{"formula": "tetragonal Ge3O4", "sg": "P4_2/mbc, #135", "case": "fluorine substitutional on oxygen, on the 8g position, fractional coordinates 0.33, 0.83, 0.25", "xc": "DD-RSH-CAM", "(+1/-1) transition level above the valence band [eV]": 2.55, "(+1/-1) transition level below the conduction band [eV]": 1.32}
{"formula": "CaF2", "case": "Li migration by the interstitial mechanism, fluorite-type, charge +1", "xc": "RPA+ on HSE06's orbitals", "remark": "this method missed its lab check", "E_m (3D) [eV]": 1.23}
{"formula": "triclinic sodium metaphosphate", "sg": "P-1, #2", "case": "chlorine substitutional on oxygen, atomic position 2i: 0.13, 0.73, 0.51", "xc": "r²SCAN with HSE06 band edges", "zero-phonon energy for hole capture at a centre of charge -1 [eV]": 4.28, "structural relaxation energy after a defect of charge -1 captures a hole [eV]": 1.83, "avg. phonon energy (h⁺ capture at q = -1) [meV]": 65, "Huang–Rhys factor S (lower bound, hole capture, q = -1)": 28.1, "classical NMP hole-capture barrier (initial charge state -1) [eV]": 0.82, "photoluminescence peak energy for radiative recombination of a valence-band hole with the defect in charge state -1 [eV]": 2.45}
{"formula": "trirutile lithium hexafluorotitanate", "case": "(1 0 1)-oriented surface, LiF termination above F", "xc": "r²SCAN", "mean tensile surface stress (τ_11 + τ_22)/2 [N/m]": -0.2}